First-principles data

crystal	symmetry	functional	result
tetragonal trithallium lead pentabromide	-	r2SCAN+rVV10	E_f -0.99 eV atom⁻¹
TaCoB	P-62m	DFT-PBE	rigidity modulus 152.2 GPa; E 386 GPa
FeGa2Se4	P-42m	a test of r2SCAN's magnetic order (no splitting calculated)	mean AM spin splitting at the HSE06 level 0.000 eV
Rb2PoI6	I4/m	r2SCAN+rVV10	E_f -0.95 eV atom⁻¹